When MoMn<sub>2</sub>GeN in #123 is calculated with r2SCAN meta-GGA, the imaginary part of the interband dielectric function at 3 eV is 13 and the imaginary part of the interband dielectric function at 5 eV is 11. When Pd<sub>5</sub>Ag in #65 is calculated with r2SCAN meta-GGA, the imaginary part of the interband dielectric function at 3 eV is 9.4 and the imaginary part of the interband dielectric function at 5 eV is 5.0. We ran r2SCAN meta-GGA on FeCo<sub>5</sub>Al<sub>4</sub> in #123 and found that its imaginary part of the interband dielectric function at 3 eV is 13 and its imaginary part of the interband dielectric function at 5 eV is 8.6. We ran r2SCAN meta-GGA on Sc2SeS in P63/mmc and found that its imaginary part of the interband dielectric function at 0.5 eV is 62, its imaginary part of the interband dielectric function at 0.75 eV is 49, its imaginary part of the interband dielectric function at 1 eV is 28, its imaginary part of the interband dielectric function at 1.25 eV is 15, its imaginary part of the interband dielectric function at 1.5 eV is 14 and its imaginary part of the interband dielectric function at 2 eV is 10. When Y<sub>4</sub>TaN<sub>5</sub> in #79 is calculated with r2SCAN meta-GGA, the imaginary part of the interband dielectric function at 3 eV is 1.6 and the imaginary part of the interband dielectric function at 5 eV is 5.4. When Sr<sub>4</sub>Zn<sub>3</sub>In in #139 is calculated with r2SCAN meta-GGA, the imaginary part of the interband dielectric function at 0.5 eV is 76, the imaginary part of the interband dielectric function at 0.75 eV is 45, the imaginary part of the interband dielectric function at 1 eV is 21, the imaginary part of the interband dielectric function at 1.25 eV is 13, the imaginary part of the interband dielectric function at 1.5 eV is 12 and the imaginary part of the interband dielectric function at 2 eV is 12. When LaAgAl<sub>2</sub>Si in #107 is calculated with r2SCAN meta-GGA, the imaginary part of the interband dielectric function at 3 eV is 16 and the imaginary part of the interband dielectric function at 5 eV is 7.0. When BaPt<sub>2</sub>Ge<sub>2</sub> in #139 is calculated with r2SCAN meta-GGA, the imaginary part of the interband dielectric function at 0.5 eV is 46, the imaginary part of the interband dielectric function at 0.75 eV is 31, the imaginary part of the interband dielectric function at 1 eV is 28, the imaginary part of the interband dielectric function at 1.25 eV is 27, the imaginary part of the interband dielectric function at 1.5 eV is 25 and the imaginary part of the interband dielectric function at 2 eV is 12. We ran r2SCAN meta-GGA on Rh<sub>2</sub>PdPt in #99 and found that its imaginary part of the interband dielectric function at 0.5 eV is 239, its imaginary part of the interband dielectric function at 0.75 eV is 140, its imaginary part of the interband dielectric function at 1 eV is 70, its imaginary part of the interband dielectric function at 1.25 eV is 45, its imaginary part of the interband dielectric function at 1.5 eV is 37 and its imaginary part of the interband dielectric function at 2 eV is 26. When Ca<sub>2</sub>InGa<sub>2</sub> in #12 is calculated with r2SCAN meta-GGA, the imaginary part of the interband dielectric function at 0.5 eV is 26, the imaginary part of the interband dielectric function at 0.75 eV is 20, the imaginary part of the interband dielectric function at 1 eV is 21, the imaginary part of the interband dielectric function at 1.25 eV is 28, the imaginary part of the interband dielectric function at 1.5 eV is 27 and the imaginary part of the interband dielectric function at 2 eV is 21. When Pt<sub>2</sub>Cu<sub>3</sub>Zn<sub>8</sub> in #12 is calculated with r2SCAN meta-GGA, the imaginary part of the interband dielectric function at 3 eV is 12 and the imaginary part of the interband dielectric function at 5 eV is 5.9. When CaNiSn<sub>2</sub> in #11 is calculated with r2SCAN meta-GGA, the imaginary part of the interband dielectric function at 0.5 eV is 35, the imaginary part of the interband dielectric function at 0.75 eV is 28, the imaginary part of the interband dielectric function at 1 eV is 19, the imaginary part of the interband dielectric function at 1.25 eV is 16, the imaginary part of the interband dielectric function at 1.5 eV is 13 and the imaginary part of the interband dielectric function at 2 eV is 13. We ran r2SCAN meta-GGA on Na<sub>2</sub>Pd<sub>3</sub>In in #166 and found that its imaginary part of the interband dielectric function at 0.5 eV is 22, its imaginary part of the interband dielectric function at 0.75 eV is 21, its imaginary part of the interband dielectric function at 1 eV is 20, its imaginary part of the interband dielectric function at 1.25 eV is 26, its imaginary part of the interband dielectric function at 1.5 eV is 23 and its imaginary part of the interband dielectric function at 2 eV is 14. When CrB-type strontium monogermanide in #63 is calculated with r2SCAN meta-GGA, the imaginary part of the interband dielectric function at 0.5 eV is 9.4, the imaginary part of the interband dielectric function at 0.75 eV is 15, the imaginary part of the interband dielectric function at 1 eV is 6.9, the imaginary part of the interband dielectric function at 1.25 eV is 4.0, the imaginary part of the interband dielectric function at 1.5 eV is 4.6 and the imaginary part of the interband dielectric function at 2 eV is 8.0. We ran r2SCAN meta-GGA on Zr<sub>3</sub>Ti<sub>4</sub> in #176 and found that its imaginary part of the interband dielectric function at 0.5 eV is 61, its imaginary part of the interband dielectric function at 0.75 eV is 74, its imaginary part of the interband dielectric function at 1 eV is 54, its imaginary part of the interband dielectric function at 1.25 eV is 41, its imaginary part of the interband dielectric function at 1.5 eV is 37 and its imaginary part of the interband dielectric function at 2 eV is 29. We ran r²SCAN+rVV10 on SnSe (tin selenide) in #42 and found that its imaginary part of the interband dielectric function at 3 eV is 19 and its imaginary part of the interband dielectric function at 5 eV is 5.6. When Pd<sub>4</sub>Au<sub>3</sub>Zn<sub>2</sub> in #12 is calculated with r2SCAN meta-GGA, the imaginary part of the interband dielectric function at 0.5 eV is 53, the imaginary part of the interband dielectric function at 0.75 eV is 29, the imaginary part of the interband dielectric function at 1 eV is 24, the imaginary part of the interband dielectric function at 1.25 eV is 20, the imaginary part of the interband dielectric function at 1.5 eV is 20 and the imaginary part of the interband dielectric function at 2 eV is 16. We ran r²SCAN+rVV10 on BaPb<sub>2</sub>As<sub>2</sub> in #166 and found that its imaginary part of the interband dielectric function at 0.5 eV is 1.7, its imaginary part of the interband dielectric function at 0.75 eV is 2.0, its imaginary part of the interband dielectric function at 1 eV is 1.9, its imaginary part of the interband dielectric function at 1.25 eV is 4.3, its imaginary part of the interband dielectric function at 1.5 eV is 7.6 and its imaginary part of the interband dielectric function at 2 eV is 11. When Au<sub>3</sub>Zn<sub>4</sub>Ga in #123 is calculated with r2SCAN meta-GGA, the imaginary part of the interband dielectric function at 3 eV is 10 and the imaginary part of the interband dielectric function at 5 eV is 3.3. We ran r2SCAN meta-GGA on Yb<sub>2</sub>FeS<sub>4</sub> in #227 and found that its imaginary part of the interband dielectric function at 3 eV is 2.9 and its imaginary part of the interband dielectric function at 5 eV is 4.9. We ran r2SCAN meta-GGA on AgSb in #12 and found that its imaginary part of the interband dielectric function at 0.5 eV is 23, its imaginary part of the interband dielectric function at 0.75 eV is 13, its imaginary part of the interband dielectric function at 1 eV is 8.2, its imaginary part of the interband dielectric function at 1.25 eV is 6.2, its imaginary part of the interband dielectric function at 1.5 eV is 7.6 and its imaginary part of the interband dielectric function at 2 eV is 11. When Sr<sub>2</sub>Pt<sub>4</sub>SnGe<sub>3</sub> in #115 is calculated with r2SCAN meta-GGA, the imaginary part of the interband dielectric function at 3 eV is 5.9 and the imaginary part of the interband dielectric function at 5 eV is 6.7. We ran r2SCAN meta-GGA on YCu<sub>2</sub>Zn<sub>5</sub> in #71 and found that its imaginary part of the interband dielectric function at 0.5 eV is 97, its imaginary part of the interband dielectric function at 0.75 eV is 59, its imaginary part of the interband dielectric function at 1 eV is 40, its imaginary part of the interband dielectric function at 1.25 eV is 29, its imaginary part of the interband dielectric function at 1.5 eV is 18 and its imaginary part of the interband dielectric function at 2 eV is 11. When Mg<sub>4</sub>Co<sub>7</sub>As<sub>6</sub> in #229 is calculated with r2SCAN meta-GGA, the imaginary part of the interband dielectric function at 3 eV is 12 and the imaginary part of the interband dielectric function at 5 eV is 9.1.